Simulation summary

Crystal	System	Theory	Remark	Segregation energy ΔE_seg from a bulk Ru substitutional site (negative if bound) [eV]
Cr-doped (10-11)[1-210] symmetric tilt GB in hcp Ru	replacing Ru at the most compressed boundary site, coverage of one solute atom per 0.66 nm²	r2SCAN	this method missed its lab check	-0.22